Formula  System  Method  Remark  Result
AlF2/Al-terminated Al3Ta(110) with an C precoverage of 8.6 nm⁻²  A = 1.4 nm²  r2SCAN+rVV10//rev-vdW-DF2  the same calculation in rev-vdW-DF2 missed its lab check on clean surfaces; the surface itself rearranges; the layer rearranges into a lower form than its reference; the layer has a lower arrangement that the search missed; may include a further rebuilding of the surface  formation energy E_f with respect to solid aluminum and gaseous HF and H2 -4.94 eV
the reaction AlH3(N(CH3)3)* → AlH3* + N(CH3)3* on Mo(110) precovered with 5.3 Br per nm²  1.12 nm² cell  RPBE//rev-vdW-DF2  the layer rearranges into a higher form than its reference, and a lower one may exist; the clean surface was searched harder than the layer; only an estimate, as no saddle converged  difference in gas-referenced transition-state energy between the covered and clean surfaces (covered − clean) 0.87 eV